Calculated properties

According to HSE, Sn on As's site in Ba2AsSe3Br (Pnma) (remark: further charges may be stable) has a (+/-) CTL above the VBM of 0.83 eV and a (+/-) CTL below the CBM of 1.76 eV.
According to HSE, the (10-1) surface of NaNbO2F2 (P21/c) (ending in half a plane of F over half a plane of F and O, from the bulk band edges) has a conduction band minimum below the vacuum level of 4.52 eV.
According to r²SCAN, a configurationally random alloy of Cu2ZnSi0.25Sn0.75S4 (Pmn21, No. 31) has a mixing enthalpy of 5.7 meV/atom, a regular-solution coefficient of the mixing energy of 0.243 eV per shared site, a density of 4.47 g/cm^3 and a relative volume deviation from Vegard's law of 0.0 %.
According to r²SCAN, the (10-11) surface of GdH3 (gadolinium hydride) (P63/mmc, No. 194) (Gd termination above 2 H) has an isotropic surface stress f (tensile positive) of 2.0 N/m.
According to r²SCAN, a neutral vacant strontium site (Va_{Sr}) in intermetallic SrPt2ZnAl (I-4m2, No. 119) (Sr-rich) has an energy of formation of 3.74 eV.
According to r2SCAN with HSE06 band edges, an aluminum dopant on a titanium site (Al_{Ti}) in rutile (TiO2) (in the growth that favours it most) (remark: further charges may be stable) has an energy of defect formation with the Fermi level at the gap centre of 0.24 eV.
At the r2SCAN with HSE06 band edges level, C on P's site in Ba3Si4P6 (P21/m) (site 4f at 0.29 0.0 0.18) shows a zero-phonon energy for electron capture at a centre of charge 0 of 0.75 eV, a lattice relaxation energy for electron capture by the 0 charge state of 0.55 eV, an average vibrational quantum for electron capture by a centre of charge 0 of 35 meV, a lower-bound Huang-Rhys factor for capture of an electron by the defect with charge 0 of 15.7 and a classical ΔEb for nonradiative electron capture at charge 0 of 0.02 eV.
At the r²SCAN level, a random alloy of AgAl0.125Ga0.875Se2 (I-42d) shows a heat of formation of -0.57 eV per atom.
At the HSE level, a calcium dopant on an aluminum site (Ca_{Al}) in wurtzite AlN (P63mc, No. 186) shows a (+/0) CTL above the VBM of 0.46 eV, a (+/0) CTL below the CBM of 5.14 eV, a (0/-) CTL above the VBM of 1.03 eV and a (0/-) CTL below the CBM of 4.57 eV.
According to r2SCAN+rVV10, SbS2 (C2/m, No. 12) has an atomic volume of 23.3 Å³ per atom.
At the HSE level, Ti on Mg's site in Cu2MgTiS4 (I-42m) (remark: further charges may be stable) shows a (2+/+) CTL above the VBM of 0.14 eV, a (2+/+) CTL below the CBM of 1.81 eV, a (+/0) CTL above the VBM of 1.44 eV, a (+/0) CTL below the CBM of 0.50 eV, a (0/-) CTL above the VBM of 1.48 eV and a (0/-) CTL below the CBM of 0.47 eV.
At the r2SCAN+rVV10 with HSE06 band edges level, interstitial Cu in trigonal Te (P3121) (in the growth that favours it most) shows an energy of defect formation with the Fermi level at the gap centre of 0.85 eV.
At the r²SCAN level, the (100) surface of Nb4NiP (P4/mcc) (ending in half a plane of P over Nb) shows an outward displacement of the outermost P atoms relative to the slab centre of -0.14 Å.
According to r2SCAN with HSE06 band edges, a nickel dopant on a copper site (Ni_{Cu}) in roterbärite (BiCuPdSe3) (remark: further charges may be stable) has a ZPL (h⁺ capture at q = 0) of 0.65 eV, a relaxation energy for hole capture in charge state 0 of 0.08 eV, a free-to-bound emission peak (radiative hole capture, initial q = 0) of 0.57 eV and an emission bandwidth at room temperature for hole capture by a center of charge 0 of 0.15 eV.
At the HSE level, Al migration by the interstitial mechanism in ZrSiO4 (I41/amd) (zircon-type, charge +3) shows a barrier to migration in the [0 0 1] direction of 0.51 eV.
According to r2SCAN with HSE06 band edges, a vacant silver site (Va_{Ag}) in Ag3AuSeS (I213, No. 199) (site 12b at 0.86 0 0.25, in the growth that favours it most) has an energy of defect formation with the Fermi level at the gap centre of 0.20 eV.
At the r2SCAN with HSE06 band edges level, a zinc dopant on a magnesium site (Zn_{Mg}) in K2MgH4 (potassium magnesium hydride) (I4/mmm, No. 139) shows a (2+/0) CTL above the VBM of 1.52 eV and a (2+/0) CTL below the CBM of 2.99 eV.
At the HSE level, alpha-NaFeO2-type SrHfN2 (21-34) (R-3m, No. 166) (SrHfN2 termination above SrHfN2, from the bulk band edges) shows a valence band maximum below the vacuum level of 3.27 eV.
At the r2SCAN with HSE06 band edges level, a vacant oxygen site (Va_{O}) in ordered Hf0.5Zr0.5O2 (P-1, No. 2) (site 2i at 0.43 0.17 0.34, in the growth that favours it most) (remark: further charges may be stable) shows a defect formation energy of the +2 charge state for EF at the valence band edge of -6.30 eV, a defect formation energy of the +1 charge state for EF at the valence band edge of -2.82 eV and a defect formation energy of the 0 charge state for EF at the valence band edge of 1.22 eV.
According to r²SCAN, Sr2Zn2Sb2O (10-11) (P63/mmc, No. 194) (half a plane of SrZn2 termination above O) has an isotropic surface stress f (tensile positive) of -0.2 N/m.
According to r²SCAN, Sc2(HPO3)3 (11-22) (P63/m, No. 176) (H (out of H2O2) termination above O, O (out of PO), HO (out of HPO), Sc2PO, O, P (out of HPO), P (out of PO), HO2 (out of H2O2) and 2 O) has an outward displacement of the outermost H atoms relative to the slab centre of 0.10 Å.
According to r2SCAN+rVV10 with HSE06 band edges, a lanthanum dopant on a barium site (La_{Ba}) in BaYAgTe3 (barium yttrium silver telluride) (Cmcm, No. 63) (in the growth that favours it most) has an energy of defect formation with the Fermi level at the gap centre of 0.41 eV.
According to r²SCAN, electron self-trapping in CdBeSe2 (cadmium beryllium selenide) (Pna21, No. 33) (remark: no self-trapped carrier was found) has an E_trap of 0.00 eV.
According to r²SCAN, the (111) surface of Sr2IrSi3 (strontium iridium silicide) (Fmmm, No. 69) (2 Si termination above 2 Sr) has an outward displacement of the outermost Si atoms relative to the slab centre of -0.17 Å.
According to r²SCAN, E-Mg3Cr2Al18 (100) (2 Al termination above 4 Al) has a work function Φ of 4.31 eV.
At the r²SCAN level, intermetallic CaMg4Au (101) (Pmma, No. 51) (Ca termination above Mg and, on the other side, Mg termination above Ca) shows a mean E_surf of 0.78 J/m^2 and an average isotropic surface stress (positive = tensile) of 0.3 N/m.
According to HSE, the (01-12) surface of AgCoF3 (silver cobalt fluoride) (R-3c, No. 167) (AgF termination above F, from the bulk band edges) has a valence band maximum below the vacuum level of 6.62 eV.
At the r²SCAN level, a configurationally random alloy of Cr2Ga0.75Al0.25C (P63/mmc, No. 194) shows an average magnitude of the local Cr spin moment (atomic spheres) of 1.81 Bohr magnetons, an average magnitude of the local Al spin moment (atomic spheres) of 0.09 Bohr magnetons and an average magnitude of the local Ga spin moment (atomic spheres) of 0.09 Bohr magnetons.
At the DD-RSH-CAM level, a hydrogen interstitial (H_{i}) in ordered Mg0.75Hg0.25S (P-43m, No. 215) shows a (+/-) CTL above the VBM of 3.05 eV and a (+/-) CTL below the CBM of 0.76 eV.
According to r²SCAN, an isolated Ag solute atom in tetragonal Pt2Si (remark: it replaces Pt; with a chemical potential of -0.92 eV for the replaced atom) has an impurity solution energy relative to its pure element of 0.89 eV.
At the r²SCAN level, the (10-10) surface of Bi2Nb3S6 (bismuth niobium sulfide) (P63/mcm, No. 193) (half a plane of NbS2 termination above BiNbS2) shows an isotropic surface stress f (tensile positive) of 0.0 N/m.
At the r2SCAN with HSE06 band edges level, O on F's site in BaSrAg2Te2F2 (P4mm) (in the growth that favours it most) shows a defect formation energy of the 0 charge state for EF at the valence band edge of 0.62 eV and a defect formation energy of the -1 charge state for EF at the valence band edge of 0.69 eV.